Relaxed structures from a DFT study of In at the coincidence interface of Mo(110) with O-terminated α-quartz SiO2(0001)

They can include metastable forms and reference structures, such as a clean host or a free molecule. Learned potentials proposed many of the starting structures, and made any amorphous part.

A periodic cell (InMo101O72Si30), relaxed in r2SCAN with the first 35 atoms held:
204
Lattice="-5.4572 7.7176 0 -11.8239 -5.1451 0 0.0711 -0.8247 23.7967" pbc="T T T"
Mo -11.497 -1.322 0.016
Mo -6.066 6.372 0.036
Mo -10.755 -3.882 0.142
Mo -14.227 -1.244 0.085
Mo -3.311 -1.147 0.101
Mo -9.755 1.146 0.109
Mo -10.728 4.047 0.104
Mo -8.928 -1.288 0.152
Mo -15.163 1.236 0.177
Mo -4.249 1.394 0.173
Mo -5.194 3.97 0.153
Si -12.531 -2.792 21.05
Si -7.523 -2.19 21.165
Si -2.848 -1.933 21.163
Si -14.877 1.474 21.179
Si -10.098 1.715 21.177
Si -5.642 1.717 21.191
O -11.284 -2.181 21.86
O -13.486 1.748 22.001
O -7.02 1.66 22.048
O -8.462 -3.113 22.134
O -4.182 -2.129 22.053
O -1.855 1.932 22.136
O -6.837 -1.115 22.19
O -10.925 0.724 22.181
O -9.459 2.805 22.216
O -1.784 -1.354 22.317
O -4.506 1.902 22.337
O -16.039 1.476 22.351
Mo -13.236 3.101 23.634
Mo -7.103 0.399 23.694
Mo -1.542 0.508 23.728
Mo -12.432 0.595 23.664
Mo -7.851 2.904 23.659
Mo -5.852 -2.061 23.792
Mo -11.584 2.622 2.141
Mo -11.581 -5.105 2.206
Mo -9.722 -2.566 2.225
Mo -7.018 -2.51 2.25
Mo -13.321 0.017 2.227
Mo -10.665 0.046 2.242
Mo -7.888 -0.004 2.245
Mo -5.204 0.037 2.206
Mo -14.247 2.588 2.199
Mo -8.794 2.592 2.156
Mo -6.121 2.617 2.204
Mo -3.34 2.596 2.224
Mo -9.714 5.159 2.215
Mo -7.019 5.18 2.208
Mo -12.468 -2.542 2.252
Mo -2.427 0.029 2.281
Mo -4.252 5.176 2.262
Mo -6.081 -1.273 4.449
Mo -9.739 1.326 4.436
Mo -7.004 1.314 4.449
Mo -10.623 3.879 4.433
Mo -7.913 3.884 4.445
Mo -10.625 -3.837 4.468
Mo -14.271 -1.25 4.476
Mo -11.54 -1.274 4.473
Mo -3.369 -1.257 4.46
Mo -8.83 -1.244 4.462
Mo -15.182 1.319 4.452
Mo -12.448 1.319 4.459
Mo -4.275 1.314 4.469
Mo -1.544 1.314 4.459
Mo -13.35 3.882 4.451
Mo -5.186 3.879 4.463
Mo -6.083 6.446 4.474
Mo -11.534 -5.109 6.673
Mo -9.714 -2.553 6.684
Mo -12.45 -2.541 6.662
Mo -6.998 -2.547 6.676
Mo -13.371 0.024 6.67
Mo -10.636 0.034 6.684
Mo -7.908 0.023 6.67
Mo -5.177 0.033 6.68
Mo -2.441 0.024 6.681
Mo -14.276 2.599 6.69
Mo -11.548 2.602 6.691
Mo -8.82 2.608 6.68
Mo -6.092 2.605 6.683
Mo -3.365 2.605 6.682
Mo -9.725 5.164 6.685
Mo -6.998 5.174 6.687
Mo -4.261 5.17 6.698
Mo -10.615 -3.808 8.917
Mo -14.288 -1.272 8.933
Mo -6.073 -1.285 8.905
Mo -3.378 -1.278 8.92
Mo -11.524 -1.196 8.884
Mo -8.848 -1.231 8.916
Mo -15.177 1.313 8.921
Mo -12.456 1.319 8.887
Mo -9.704 1.333 8.924
Mo -7.018 1.337 8.896
Mo -4.231 1.281 8.899
Mo -1.559 1.268 8.879
Mo -10.625 3.874 8.946
Mo -7.923 3.901 8.95
Mo -5.17 3.896 8.947
Mo -6.085 6.457 8.881
Mo -13.373 3.885 8.96
Mo -11.535 2.472 10.948
Mo -7.005 5.323 10.944
Mo -7.875 -0.01 10.972
Mo -5.207 0.05 10.955
Mo -11.476 -5.141 11.063
In -12.461 -2.526 11.115
Mo -7.093 -2.385 11.124
Mo -13.417 0.101 11.117
Mo -5.995 2.435 11.06
Mo -2.272 0.097 11.218
Mo -14.242 2.621 11.162
Mo -4.297 5.167 11.158
Mo -9.57 -2.501 11.263
Mo -10.803 -0.013 11.255
Mo -3.537 2.575 11.252
Mo -8.807 2.752 11.255
Mo -9.768 4.998 11.262
O -4.063 -0.818 12.484
O -10.138 -4.165 12.595
O -14.773 -0.893 12.603
O -8.977 0.816 12.555
O -12.705 2.828 12.667
O -7.222 2.844 12.729
O -5.825 5.045 12.678
O -5.842 -2.746 12.826
O -10.181 -1.35 12.925
O -0.593 -0.011 12.93
O -2.97 1.382 12.889
O -12.539 0.198 13.021
Si -3.695 0.198 13.726
Si -11.91 3.758 13.734
Si -6.487 3.956 13.671
Si -11.128 -4.77 13.816
Si -13.623 -0.7 13.808
Si -9.303 -0.259 13.761
O -12.98 -2.107 14.253
O -15.696 1.732 14.376
O -7.991 -0.885 14.472
O -10.74 2.957 14.521
O -5.314 3.232 14.507
O -4.963 0.653 14.61
O -2.667 -0.536 14.716
O -7.526 4.616 14.703
O -7.516 -3.431 14.834
O -10.173 0.426 14.922
O -11.496 -3.93 15.147
O -14.249 -0.167 15.194
Si -5.417 1.943 15.472
Si -12.501 -2.762 15.647
Si -7.797 -2.04 15.6
Si -8.092 5.83 15.586
Si -15.243 0.985 15.722
Si -10.535 1.814 15.651
O -4.118 -2.311 16.036
O -6.924 1.721 15.981
O -4.722 5.514 16.444
O -9.131 -2.18 16.469
O -11.887 1.594 16.477
O -1.932 1.865 16.524
O -11.691 -1.754 16.618
O -6.583 -1.709 16.593
O -9.363 2.209 16.688
O -4.504 2.238 16.75
O -14.452 1.921 16.777
O -7.211 6.147 16.893
Si -5.136 -1.968 17.233
Si -7.886 1.917 17.26
Si -10.341 -1.91 17.492
Si -3.11 2.342 17.532
Si -13.043 1.817 17.567
Si -5.749 6.075 17.556
O -4.69 -0.604 17.958
O -11.608 -5.355 18.05
O -14.743 -1.299 18.082
O -7.799 0.573 18.158
O -7.445 3.176 18.171
O -10.559 4.526 18.288
O -10.107 -0.563 18.358
O -12.788 3.196 18.375
O -10.416 -3.129 18.529
O -13.05 0.593 18.616
O -3.212 1.378 18.82
O -5.814 5.121 18.844
Si -10.96 -4.462 19.22
Si -8.783 -0.17 19.208
Si -13.911 -0.596 19.279
Si -4.064 0.088 19.265
Si -11.524 3.674 19.266
Si -6.697 3.903 19.4
O -12.975 -1.708 19.945
O -8.187 -1.517 19.858
O -10.841 2.367 19.905
O -2.996 -0.872 19.98
O -15.197 2.557 20.024
O -5.66 2.945 20.156
O -12.131 -4.153 20.279
O -5.272 0.421 20.293
O -14.854 0.028 20.44
O -6.402 -3.143 20.538
O -8.991 0.809 20.452
O -7.773 4.419 20.49

A periodic cell (InMo100O72Si30), relaxed in r2SCAN with the first 35 atoms held:
203
Lattice="-5.4572 7.7176 0 -11.8239 -5.1451 0 0.0711 -0.8247 23.7967" pbc="T T T"
Mo -11.497 -1.322 0.016
Mo -6.066 6.372 0.036
Mo -10.755 -3.882 0.142
Mo -14.227 -1.244 0.085
Mo -3.311 -1.147 0.101
Mo -9.755 1.146 0.109
Mo -10.728 4.047 0.104
Mo -8.928 -1.288 0.152
Mo -15.163 1.236 0.177
Mo -4.249 1.394 0.173
Mo -5.194 3.97 0.153
Si -12.531 -2.792 21.05
Si -7.523 -2.19 21.165
Si -2.848 -1.933 21.163
Si -14.877 1.474 21.179
Si -10.098 1.715 21.177
Si -5.642 1.717 21.191
O -11.284 -2.181 21.86
O -13.486 1.748 22.001
O -7.02 1.66 22.048
O -8.462 -3.113 22.134
O -4.182 -2.129 22.053
O -1.855 1.932 22.136
O -6.837 -1.115 22.19
O -10.925 0.724 22.181
O -9.459 2.805 22.216
O -1.784 -1.354 22.317
O -4.506 1.902 22.337
O -16.039 1.476 22.351
Mo -13.236 3.101 23.634
Mo -7.103 0.399 23.694
Mo -1.542 0.508 23.728
Mo -12.432 0.595 23.664
Mo -7.851 2.904 23.659
Mo -5.852 -2.061 23.792
Mo -11.583 2.619 2.14
Mo -11.578 -5.104 2.209
Mo -9.721 -2.564 2.225
Mo -13.319 0.016 2.231
Mo -10.662 0.045 2.243
Mo -7.886 -0.004 2.248
Mo -5.2 0.037 2.208
Mo -14.246 2.587 2.197
Mo -8.793 2.594 2.155
Mo -6.116 2.617 2.205
Mo -3.336 2.595 2.224
Mo -9.713 5.157 2.213
Mo -7.016 5.184 2.209
Mo -12.465 -2.543 2.253
Mo -7.017 -2.511 2.251
Mo -2.425 0.03 2.281
Mo -4.252 5.176 2.263
Mo -9.74 1.324 4.438
Mo -7.001 1.315 4.446
Mo -13.347 3.882 4.448
Mo -10.619 3.88 4.439
Mo -7.911 3.883 4.442
Mo -10.624 -3.838 4.471
Mo -14.264 -1.252 4.475
Mo -11.536 -1.275 4.479
Mo -6.075 -1.272 4.451
Mo -3.362 -1.255 4.464
Mo -8.828 -1.245 4.462
Mo -15.178 1.319 4.458
Mo -12.446 1.317 4.454
Mo -4.265 1.312 4.473
Mo -1.536 1.318 4.46
Mo -5.177 3.876 4.459
Mo -6.084 6.447 4.477
Mo -11.537 -5.096 6.677
Mo -9.718 -2.551 6.689
Mo -12.45 -2.542 6.694
Mo -6.993 -2.542 6.669
Mo -13.353 0.018 6.677
Mo -10.638 0.033 6.692
Mo -7.904 0.017 6.661
Mo -5.174 0.033 6.673
Mo -2.432 0.025 6.703
Mo -14.263 2.602 6.684
Mo -11.54 2.606 6.693
Mo -8.815 2.604 6.668
Mo -6.093 2.609 6.675
Mo -3.346 2.598 6.691
Mo -9.715 5.167 6.685
Mo -6.986 5.173 6.675
Mo -4.251 5.17 6.684
Mo -10.613 -3.807 8.924
Mo -14.275 -1.266 8.937
Mo -6.068 -1.285 8.898
Mo -8.85 -1.231 8.89
Mo -3.338 -1.24 8.901
Mo -15.174 1.321 8.879
Mo -12.444 1.32 8.893
Mo -9.719 1.303 8.915
Mo -7.011 1.331 8.857
Mo -4.219 1.288 8.881
Mo -13.367 3.877 8.935
Mo -10.63 3.863 8.922
Mo -5.152 3.898 8.908
Mo -6.066 6.464 8.863
Mo -11.542 -1.254 9.009
Mo -1.51 1.329 9.005
Mo -7.936 3.899 8.951
Mo -11.459 -5.119 11.024
Mo -7.834 -0.007 10.978
Mo -13.417 0.102 11.027
Mo -5.26 0.084 10.97
Mo -11.521 2.485 11.012
Mo -5.972 2.47 10.989
Mo -6.894 5.335 10.953
Mo -7.152 -2.434 11.087
Mo -4.313 5.197 11.134
Mo -9.579 -2.476 11.21
Mo -10.826 -0.03 11.245
Mo -2.265 0.084 11.17
Mo -8.862 2.418 11.165
Mo -14.233 2.574 11.152
Mo -3.516 2.552 11.191
In -9.67 5.04 11.466
O -10.207 -4.086 12.512
O -14.706 -0.949 12.488
O -7.177 3.058 12.544
O -4.419 -0.731 12.647
O -8.693 0.824 12.695
O -12.405 -0.076 12.814
O -0.643 0.177 12.808
O -2.998 1.364 12.819
O -12.802 2.586 12.767
O -5.74 5.187 12.756
O -6.162 -2.847 12.852
O -10.108 -1.321 12.867
Si -6.454 4.036 13.635
Si -13.58 -0.756 13.703
Si -3.724 0.238 13.746
Si -11.19 -4.67 13.761
Si -9.232 -0.275 13.773
Si -12.101 3.637 13.787
O -13.073 -2.142 14.3
O -15.749 1.832 14.306
O -7.998 -0.981 14.535
O -5.331 3.232 14.464
O -2.626 -0.562 14.611
O -10.846 2.956 14.567
O -7.535 4.595 14.684
O -4.844 0.726 14.788
O -7.702 -3.566 14.907
O -10.178 0.418 14.876
O -14.176 -0.002 14.99
O -11.558 -3.916 15.144
Si -5.427 2.021 15.524
Si -8.073 5.843 15.54
Si -15.214 1.064 15.613
Si -10.559 1.782 15.644
Si -12.571 -2.774 15.687
Si -7.852 -2.14 15.656
O -4.09 -2.272 16.033
O -6.939 1.748 15.982
O -4.655 5.537 16.363
O -9.179 -2.171 16.541
O -11.879 1.491 16.499
O -2.014 1.846 16.546
O -6.589 -1.854 16.599
O -11.755 -1.771 16.659
O -14.427 1.948 16.717
O -9.384 2.197 16.666
O -4.583 2.403 16.828
O -7.154 6.171 16.818
Si -5.124 -1.996 17.231
Si -7.917 1.897 17.256
Si -10.403 -1.906 17.538
Si -5.698 6.052 17.491
Si -13.043 1.819 17.55
Si -3.163 2.373 17.568
O -4.74 -0.609 17.959
O -11.582 -5.394 18.055
O -14.72 -1.277 18.095
O -7.842 0.527 18.117
O -7.497 3.131 18.205
O -12.755 3.213 18.324
O -10.498 4.508 18.299
O -10.169 -0.561 18.407
O -10.466 -3.13 18.564
O -13.089 0.641 18.649
O -5.794 5.053 18.742
O -3.272 1.385 18.834
Si -10.979 -4.483 19.233
Si -8.812 -0.177 19.211
Si -13.907 -0.58 19.301
Si -4.102 0.075 19.267
Si -11.507 3.675 19.252
Si -6.693 3.887 19.378
O -8.219 -1.517 19.873
O -10.864 2.363 19.918
O -12.966 -1.698 19.951
O -3.021 -0.877 19.974
O -15.2 2.557 20.029
O -5.653 2.939 20.15
O -12.155 -4.169 20.286
O -5.3 0.407 20.304
O -8.983 0.832 20.438
O -6.406 -3.126 20.508
O -14.863 0.018 20.463
O -7.737 4.44 20.481

A periodic cell (InMo100O72Si30), relaxed in r2SCAN with the first 35 atoms held:
203
Lattice="-5.4572 7.7176 0 -11.8239 -5.1451 0 0.0711 -0.8247 23.7967" pbc="T T T"
Mo -11.497 -1.322 0.016
Mo -6.066 6.372 0.036
Mo -10.755 -3.882 0.142
Mo -14.227 -1.244 0.085
Mo -3.311 -1.147 0.101
Mo -9.755 1.146 0.109
Mo -10.728 4.047 0.104
Mo -8.928 -1.288 0.152
Mo -15.163 1.236 0.177
Mo -4.249 1.394 0.173
Mo -5.194 3.97 0.153
Si -12.531 -2.792 21.05
Si -7.523 -2.19 21.165
Si -2.848 -1.933 21.163
Si -14.877 1.474 21.179
Si -10.098 1.715 21.177
Si -5.642 1.717 21.191
O -11.284 -2.181 21.86
O -13.486 1.748 22.001
O -7.02 1.66 22.048
O -8.462 -3.113 22.134
O -4.182 -2.129 22.053
O -1.855 1.932 22.136
O -6.837 -1.115 22.19
O -10.925 0.724 22.181
O -9.459 2.805 22.216
O -1.784 -1.354 22.317
O -4.506 1.902 22.337
O -16.039 1.476 22.351
Mo -13.236 3.101 23.634
Mo -7.103 0.399 23.694
Mo -1.542 0.508 23.728
Mo -12.432 0.595 23.664
Mo -7.851 2.904 23.659
Mo -5.852 -2.061 23.792
Mo -11.588 2.618 2.143
Mo -11.585 -5.105 2.209
Mo -9.727 -2.568 2.224
Mo -13.325 0.013 2.229
Mo -10.669 0.044 2.243
Mo -7.894 -0.006 2.249
Mo -5.207 0.036 2.208
Mo -14.249 2.585 2.2
Mo -8.797 2.592 2.156
Mo -6.123 2.617 2.204
Mo -3.343 2.593 2.224
Mo -9.717 5.156 2.215
Mo -7.021 5.181 2.207
Mo -12.472 -2.542 2.253
Mo -7.024 -2.512 2.251
Mo -2.431 0.029 2.282
Mo -4.256 5.175 2.261
Mo -6.088 -1.275 4.447
Mo -9.748 1.319 4.443
Mo -13.361 3.882 4.449
Mo -10.629 3.876 4.433
Mo -10.635 -3.838 4.468
Mo -14.276 -1.253 4.479
Mo -11.55 -1.282 4.475
Mo -3.37 -1.258 4.461
Mo -8.842 -1.245 4.465
Mo -15.188 1.317 4.457
Mo -12.45 1.313 4.463
Mo -7.013 1.313 4.45
Mo -4.28 1.313 4.469
Mo -1.551 1.312 4.465
Mo -7.921 3.88 4.45
Mo -5.193 3.877 4.46
Mo -6.088 6.445 4.469
Mo -11.558 -5.108 6.68
Mo -9.738 -2.552 6.696
Mo -7.004 -2.556 6.669
Mo -12.456 -2.543 6.694
Mo -13.373 0.006 6.676
Mo -10.651 0.027 6.709
Mo -7.917 0.017 6.666
Mo -5.189 0.034 6.671
Mo -2.447 0.021 6.69
Mo -14.291 2.594 6.678
Mo -11.564 2.597 6.681
Mo -8.836 2.599 6.681
Mo -6.104 2.595 6.678
Mo -3.367 2.596 6.688
Mo -9.739 5.161 6.674
Mo -7.013 5.166 6.689
Mo -4.279 5.161 6.691
Mo -10.631 -3.822 8.925
Mo -14.296 -1.281 8.936
Mo -6.09 -1.283 8.866
Mo -3.379 -1.253 8.909
Mo -8.863 -1.246 8.9
Mo -15.194 1.311 8.882
Mo -12.478 1.305 8.869
Mo -9.75 1.283 8.909
Mo -7.032 1.335 8.898
Mo -4.237 1.275 8.882
Mo -13.394 3.879 8.925
Mo -7.924 3.905 8.922
Mo -5.181 3.9 8.922
Mo -6.1 6.454 8.882
Mo -11.581 -1.272 9.02
Mo -1.548 1.314 8.999
Mo -10.622 3.871 8.951
Mo -11.65 2.445 10.938
Mo -11.505 -5.146 11.011
Mo -7.839 -0.061 10.986
Mo -5.262 0.037 10.966
Mo -13.452 0.067 11.04
Mo -5.945 2.468 11.043
Mo -7.047 5.293 10.99
Mo -7.114 -2.433 11.058
Mo -4.302 5.21 11.128
Mo -9.59 -2.51 11.216
Mo -10.811 -0.044 11.213
Mo -2.25 0.083 11.19
Mo -3.528 2.542 11.188
Mo -14.226 2.589 11.153
Mo -9.717 5.284 11.16
In -8.89 2.686 11.48
O -10.209 -4.127 12.511
O -14.711 -0.963 12.498
O -4.324 -0.82 12.618
O -5.936 -2.971 12.686
O -8.733 0.707 12.679
O -5.76 5.135 12.707
O -12.418 -0.076 12.82
O -0.655 0.14 12.82
O -2.99 1.346 12.807
O -12.788 2.593 12.766
O -6.972 2.834 12.786
O -10.143 -1.394 12.876
Si -13.576 -0.772 13.715
Si -3.722 0.215 13.723
Si -11.945 3.601 13.716
Si -6.354 4.014 13.71
Si -11.188 -4.71 13.753
Si -9.248 -0.366 13.781
O -13.072 -2.163 14.308
O -15.773 1.772 14.298
O -7.976 -1.036 14.513
O -10.714 2.86 14.478
O -5.185 3.352 14.61
O -2.651 -0.534 14.66
O -4.899 0.755 14.669
O -7.472 4.627 14.693
O -7.474 -3.552 14.87
O -10.152 0.329 14.919
O -14.164 -0.023 15.009
O -11.527 -3.937 15.128
Si -5.368 2.031 15.524
Si -7.767 -2.169 15.646
Si -15.203 1.049 15.619
Si -10.504 1.734 15.628
Si -8.047 5.849 15.559
Si -12.522 -2.786 15.683
O -4.058 -2.301 16.05
O -6.891 1.794 15.974
O -4.624 5.538 16.413
O -9.107 -2.295 16.512
O -11.851 1.529 16.464
O -11.671 -1.778 16.615
O -6.55 -1.801 16.622
O -1.925 1.83 16.592
O -14.399 1.971 16.681
O -9.343 2.165 16.66
O -4.509 2.26 16.849
O -7.13 6.189 16.836
Si -5.086 -1.987 17.248
Si -7.866 1.922 17.25
Si -10.323 -1.932 17.498
Si -13.02 1.829 17.52
Si -5.678 6.072 17.517
Si -3.096 2.339 17.593
O -4.678 -0.599 17.958
O -11.553 -5.367 18.054
O -14.705 -1.291 18.086
O -7.76 0.572 18.144
O -7.475 3.18 18.182
O -10.069 -0.557 18.314
O -12.74 3.215 18.312
O -10.486 4.519 18.318
O -10.438 -3.105 18.579
O -13.073 0.635 18.605
O -5.785 5.09 18.784
O -3.208 1.389 18.886
Si -10.957 -4.461 19.238
Si -8.761 -0.16 19.191
Si -13.891 -0.574 19.283
Si -4.07 0.086 19.279
Si -11.503 3.676 19.254
Si -6.685 3.905 19.385
O -8.191 -1.505 19.865
O -10.866 2.361 19.918
O -12.956 -1.685 19.955
O -3.001 -0.88 19.979
O -15.187 2.574 20.041
O -5.656 2.938 20.146
O -12.146 -4.161 20.281
O -5.283 0.411 20.302
O -14.853 0.033 20.437
O -8.991 0.828 20.425
O -6.411 -3.137 20.517
O -7.74 4.434 20.489

A periodic cell (InMo100O72Si30), relaxed in r2SCAN with the first 35 atoms held:
203
Lattice="-5.4572 7.7176 0 -11.8239 -5.1451 0 0.0711 -0.8247 23.7967" pbc="T T T"
Mo -11.497 -1.322 0.016
Mo -6.066 6.372 0.036
Mo -10.755 -3.882 0.142
Mo -14.227 -1.244 0.085
Mo -3.311 -1.147 0.101
Mo -9.755 1.146 0.109
Mo -10.728 4.047 0.104
Mo -8.928 -1.288 0.152
Mo -15.163 1.236 0.177
Mo -4.249 1.394 0.173
Mo -5.194 3.97 0.153
Si -12.531 -2.792 21.05
Si -7.523 -2.19 21.165
Si -2.848 -1.933 21.163
Si -14.877 1.474 21.179
Si -10.098 1.715 21.177
Si -5.642 1.717 21.191
O -11.284 -2.181 21.86
O -13.486 1.748 22.001
O -7.02 1.66 22.048
O -8.462 -3.113 22.134
O -4.182 -2.129 22.053
O -1.855 1.932 22.136
O -6.837 -1.115 22.19
O -10.925 0.724 22.181
O -9.459 2.805 22.216
O -1.784 -1.354 22.317
O -4.506 1.902 22.337
O -16.039 1.476 22.351
Mo -13.236 3.101 23.634
Mo -7.103 0.399 23.694
Mo -1.542 0.508 23.728
Mo -12.432 0.595 23.664
Mo -7.851 2.904 23.659
Mo -5.852 -2.061 23.792
Mo -11.588 2.618 2.141
Mo -11.587 -5.107 2.209
Mo -9.73 -2.566 2.223
Mo -7.022 -2.513 2.25
Mo -13.325 0.012 2.232
Mo -10.668 0.044 2.243
Mo -7.893 -0.006 2.248
Mo -5.207 0.037 2.209
Mo -14.25 2.587 2.2
Mo -8.799 2.594 2.158
Mo -6.124 2.616 2.204
Mo -3.343 2.594 2.225
Mo -9.719 5.157 2.216
Mo -7.022 5.181 2.212
Mo -12.472 -2.545 2.253
Mo -2.433 0.028 2.285
Mo -4.257 5.178 2.261
Mo -9.75 1.32 4.439
Mo -7.014 1.311 4.448
Mo -13.364 3.875 4.442
Mo -10.63 3.879 4.441
Mo -7.923 3.878 4.445
Mo -10.638 -3.84 4.471
Mo -14.274 -1.251 4.471
Mo -11.55 -1.282 4.479
Mo -6.088 -1.274 4.455
Mo -3.377 -1.257 4.465
Mo -8.838 -1.249 4.463
Mo -15.192 1.312 4.457
Mo -12.452 1.315 4.457
Mo -4.28 1.311 4.479
Mo -1.555 1.315 4.466
Mo -5.189 3.871 4.467
Mo -6.096 6.444 4.474
Mo -11.561 -5.105 6.678
Mo -9.736 -2.564 6.686
Mo -7.009 -2.554 6.673
Mo -12.468 -2.548 6.695
Mo -13.377 0.004 6.679
Mo -10.658 0.023 6.687
Mo -7.925 0.02 6.663
Mo -5.198 0.034 6.68
Mo -2.454 0.02 6.705
Mo -14.282 2.596 6.679
Mo -11.564 2.595 6.684
Mo -8.822 2.593 6.691
Mo -6.108 2.603 6.677
Mo -3.368 2.586 6.704
Mo -9.738 5.165 6.683
Mo -7.017 5.175 6.684
Mo -4.271 5.163 6.685
Mo -10.632 -3.822 8.919
Mo -14.303 -1.275 8.942
Mo -8.901 -1.251 8.879
Mo -6.127 -1.305 8.863
Mo -3.419 -1.25 8.941
Mo -15.199 1.313 8.891
Mo -12.46 1.297 8.877
Mo -9.739 1.305 8.917
Mo -7.002 1.327 8.924
Mo -4.245 1.292 8.906
Mo -10.634 3.858 8.94
Mo -7.947 3.908 8.925
Mo -5.187 3.922 8.908
Mo -6.098 6.457 8.869
Mo -11.589 -1.278 9.004
Mo -1.537 1.313 9.005
Mo -13.388 3.858 8.95
Mo -8.024 -0.02 10.909
Mo -11.552 2.44 10.949
Mo -11.492 -5.125 11.023
Mo -6.011 2.595 10.974
Mo -7.011 5.307 10.951
Mo -7.154 -2.397 11.072
Mo -13.452 0.064 11.051
Mo -14.222 2.568 11.137
Mo -4.299 5.204 11.123
Mo -9.588 -2.493 11.229
Mo -10.813 -0.037 11.22
In -5.291 -0.03 11.237
Mo -2.211 0.085 11.169
Mo -3.568 2.538 11.185
Mo -8.79 2.777 11.302
Mo -9.73 4.9 11.284
O -10.18 -4.132 12.504
O -14.718 -0.977 12.506
O -8.986 0.827 12.576
O -3.864 -1.057 12.668
O -12.721 2.669 12.719
O -7.205 2.854 12.748
O -5.802 5.071 12.682
O -5.918 -2.838 12.75
O -12.435 -0.073 12.84
O -2.999 1.311 12.777
O -10.162 -1.39 12.896
O -0.627 0.13 12.85
Si -13.587 -0.794 13.724
Si -9.317 -0.276 13.745
Si -3.577 0.124 13.747
Si -11.954 3.694 13.718
Si -6.446 3.961 13.672
Si -11.151 -4.705 13.76
O -13.106 -2.194 14.325
O -15.756 1.764 14.303
O -8.01 -0.89 14.475
O -10.749 2.968 14.53
O -5.264 3.211 14.474
O -4.877 0.619 14.575
O -7.448 4.656 14.718
O -7.564 -3.45 14.792
O -2.518 -0.442 14.824
O -10.219 0.409 14.889
O -14.16 -0.041 15.022
O -11.448 -3.89 15.12
Si -5.333 1.912 15.43
Si -7.787 -2.058 15.582
Si -15.195 1.036 15.623
Si -10.503 1.807 15.637
Si -7.996 5.867 15.618
Si -12.476 -2.775 15.687
O -4.031 -2.267 16.045
O -6.821 1.684 15.989
O -4.621 5.517 16.407
O -9.081 -2.183 16.51
O -6.525 -1.749 16.518
O -11.814 1.608 16.527
O -11.642 -1.714 16.576
O -9.275 2.187 16.611
O -1.801 1.808 16.672
O -14.391 1.966 16.675
O -4.38 2.215 16.674
O -7.119 6.12 16.936
Si -5.099 -1.979 17.211
Si -7.819 1.9 17.236
Si -10.318 -1.888 17.49
Si -13.029 1.839 17.544
Si -3.057 2.315 17.56
Si -5.638 6.046 17.55
O -4.711 -0.614 17.971
O -11.508 -5.385 18.056
O -14.721 -1.312 18.078
O -7.767 0.565 18.153
O -7.404 3.168 18.15
O -10.544 4.5 18.254
O -10.093 -0.536 18.351
O -12.798 3.212 18.371
O -10.436 -3.102 18.53
O -13.082 0.614 18.591
O -5.718 5.077 18.826
O -3.254 1.386 18.857
Si -10.94 -4.447 19.227
Si -8.768 -0.156 19.205
Si -13.909 -0.587 19.274
Si -4.089 0.078 19.279
Si -11.521 3.679 19.253
Si -6.664 3.905 19.382
O -8.204 -1.508 19.87
O -10.858 2.372 19.915
O -12.971 -1.687 19.96
O -3.008 -0.868 19.987
O -15.181 2.594 20.055
O -5.65 2.938 20.157
O -12.139 -4.146 20.259
O -5.296 0.406 20.307
O -14.863 0.039 20.425
O -8.981 0.834 20.438
O -6.393 -3.115 20.512
O -7.745 4.442 20.459
